formula & symmetry & theory & result \\
\hline
PtAg2 & P-3m1, trigonal & DFT (r2SCAN) & abs. cross section per particle volume (small sphere in water, 400–700 nm) 24 μm²/μm³; abs. cross section per particle volume (small sphere in water, 700–1350 nm) 3.4 μm²/μm³ \\
HfTiNb & C2/m & DFT (r2SCAN) & electronic density of states N(E_F) with SO coupling 1.05 per eV per atom; cohesive energy per atom with spin-orbit coupling (SOC) 5.62 eV per atom \\
C9H16N2O3 & P-1, triclinic & r2SCAN+rVV10 & cell volume per atom 8.0 Å^3/atom \\
Pa2ZnSi3 & P-6m2 & DFT (r2SCAN) & density of states at the Fermi level 1.00 per eV per atom \\